Simulation summary

According to TPSS, Bi3Na4SbSe8 [#166] (remark: doubtful: it includes the strain energy of another functional's geometry) has an E_mix (ref. NaBiSe2 and NaSbSe2, both Fd-3m) of 0.791 meV per atom.